## trigonal Fe₇Ni₂ (No. 164)
r2SCAN-L results
remark: doubtful: it includes the strain energy of another functional's geometry
enthalpy of formation: 0.00 eV/atom

## tetragonal Sc₂InN₃ (No. 139)
evGW0@r2SCAN results
theoretical VBM–CBM gap: 1.52 eV

## trigonal W₄SSe₆Te (No. 156), I atom occupying a Te lattice site (I_Te), 1 in every 4 substituted
rev-vdW-DF2 results
substitution energy: 0.84 eV

## tetragonal Ag₁₂InSn₂ (No. 87)
SCAN+rVV10 results
DOS within ~0.4 eV of E_F: 0.258 states/eV per atom

## cubic MnFeAs (No. 216), Mg atom occupying a Mn lattice site (Mg_Mn), 1 in every 8 substituted
optB86b-vdW results
remark: doubtful
DOS within ~0.4 eV of E_F: 0.842 states/eV per atom
spin polarisation in the vicinity of the Fermi level: 76.29 %
total magnetization of the cell: 11 μB
largest local spin magnetic moment μ_spin: 2.874 μB

## rhombohedral IrCo₂NiGa₄ (101̄0) (No. 166), film thickness 5.9 Å
DFT (r2SCAN) results
theoretical VBM–CBM gap: 0.00 eV

## InGa3P3As (Amm2), B substituting for Ga (next to 1 As and 3 P), 1 in 12
DD-r2SCANH results
theoretical largest eigenvalue gap in the neighborhood of the Fermi level: 1.661 eV
theoretical electronic gap between occupied and empty levels: 1.661 eV

## trigonal GaAl₃AsSb₃ (112̄0) (No. 156), film thickness 10.7 Å
DFT (PBEsol) results
specific surface energy: 0.51 J m-2

## ZrCuAl (P-6m2), (11-20) surface, 8.4 Å film
r2SCAN+SOC results
DOS within ~0.4 eV of E_F: 0.804 states/eV per atom

## tetragonal MgHgSe₂ (110) (No. 122), film thickness 4.2 Å
DFT (r2SCAN) results
ionisation energy: 6.11 eV

## rhombohedral KPtF₆ (No. 166), Sr atom occupying a K lattice site (Sr_K), with 12.5% strontium
OFR2 results
DOS within ~0.4 eV of E_F: 0.885 states/eV per atom

## Co, thin (0001)-oriented layer, about 10 Å thick, with iron in place of the outermost cobalt
DFT (PBEsol) results
nearest-neighbor distance averaged over all atoms: 2.435 Å
distance between the outermost atomic planes: 8.030 Å
nearest-neighbour distance from a substitution site to the rest of the slab: 2.489 Å

## orthorhombic Si₂CSn (No. 40)
PET-OMAD-S (machine-learned potential) results
enthalpy of formation: 0.42 eV/atom

## tetragonal TaPd₈ (No. 139)
DFT (r2SCAN) results
unit-cell edge length a: 8.289 Å
c: 3.937 Å
D_calc: 12.67 g/cm^3
nearest-neighbor distance averaged over all atoms: 2.719 Å
shortest interatomic distance: 2.709 Å

## monoclinic NbW₂MoSe₈ (No. 8), neutral Se monovacancy (V_Se) (site 7 of 8), 24-site supercell
HSE06+D3(BJ) results
DOS within ~0.4 eV of E_F: 0.082 states/eV per atom

## rhombohedral Zr₂Ti₂Cr₃N₇ (No. 160), S atom occupying a N lattice site (S_N) (site 4 of 7), with 4.76% sulfur
PBEsol+DMFT results
highest long-lived on-site d-electron moment in the paramagnetic (PM) phase: 2.557 μB
largest unscreened (instantaneous) d-shell local moment: 2.860 μB

## orthorhombic V₃B₄ (No. 71)
hybrid DFT (HSE06) results
theoretical VBM–CBM gap: 0.00 eV

## cubic CaLaCo₄ (No. 216), neutral Ca-on-Co antisite (Ca_Co), 24-site supercell
PBEsol+DMFT results
highest long-lived on-site d-electron moment in the paramagnetic (PM) phase: 0.617 μB
largest unscreened (instantaneous) d-shell local moment: 1.524 μB

## Sn3Si5 (Pmm2)
DFT (r2SCAN) results
unit-cell edge length a: 4.104 Å
lattice constant b: 4.142 Å
c: 11.82 Å

## orthorhombic Ag₂SnTe₃ (No. 43), I atom occupying a Te lattice site (I_Te) (site 1 of 3), 1 in every 12 substituted
PET-OMat-S (machine-learned potential) results
substitution energy: 0.13 eV

## orthorhombic BaCaSn (010) (No. 62), film thickness 7.9 Å
DFT (PBEsol) results
theoretical VBM–CBM gap: 0.00 eV

## Sr2IrZn (R3m), (11-20) surface, 15.1 Å film
DFT (r2SCAN) results
DOS within ~0.2 eV of E_F: 0.644 states/eV per atom

## Ba2NiCu (R3m), neutral Cu vacancy, 28-atom cell, from the pure elements
DFT (r2SCAN) results
ΔE_f: 0.31 eV

## monoclinic Ca₂RuSi₂ (001) (No. 12), film thickness 8.8 Å
DFT (r2SCAN) results
E_vac − E_F: 2.99 eV